[MS0] ordered Ge₃.₅Si₃.₅C (space group #1), Sn incorporated on the Si sublattice (Sn_{Si}) (site 2 of 7), 1 of 14 replaced (remark: doubtful: it includes the strain energy of another functional's geometry): substitutional energy = 0.9 eV
[DFT (PBEsol)] chalcopyrite CuGaS₂ (space group #122), Al incorporated on the Cu sublattice (Al_{Cu}), 1 of 10 replaced: substitutional energy = 1.8 eV
[r2SCAN meta-GGA] TaMn2B4 (space group Immm), P substituting for B (3-fold site), 1 in 20 (remark: doubtful): substitutional energy = 3.1 eV
[r²SCAN+SOC] Cu₂ZnSiSTe₃ (space group #8), Hg incorporated on the Zn sublattice (Hg_{Zn}), 1 of 4 replaced (remark: doubtful: it includes the strain energy of another functional's geometry): substitutional energy = 0.8 eV
[PET-MAD-S 1.6 (machine-learned potential)] ordered GaP₀.₇₅Sb₀.₂₅ (space group #38), Te incorporated on the Sb sublattice (Te_{Sb}), 1 of 4 replaced: substitutional energy = -0.3 eV
[PET-OMAD-S (machine-learned potential)] ordered In₀.₂₅Ga₀.₇₅N (space group #156), Cd incorporated on the Ga sublattice (Cd_{Ga}) (site 3 of 6), 1 of 18 replaced: substitutional energy = 3.0 eV
[rev-vdW-DF2] black P, substitutional Bi impurity (Bi_{P}), 1 of 24 replaced: substitutional energy = 0.6 eV
[HSE06 hybrid DFT] wolframite-type InVO₄, Zr incorporated on the In sublattice (Zr_{In}), 1 of 4 replaced (remark: doubtful: it includes the strain energy of another functional's geometry): substitutional energy = -6.0 eV
[r2SCAN meta-GGA] ordered Zr₀.₅Ti₀.₅Te₂ (space group #10), Ga incorporated on the Ti sublattice (Ga_{Ti}), 1 of 4 replaced (remark: doubtful: it includes the strain energy of another functional's geometry): substitutional energy = 2.5 eV
[DFT-LDA] PuP (space group Fm-3m), As substituting for P, 1 in 16: substitutional energy = 0.4 eV
[r2SCAN meta-GGA] Li3SbS4 (space group I-42m), W substituting for Sb, 1 in 8: substitutional energy = -0.4 eV
[PET-MAD-S 1.6 (machine-learned potential)] MoN (space group #156), Re incorporated on the Mo sublattice (Re_{Mo}), 1 of 18 replaced: substitutional energy = 1.9 eV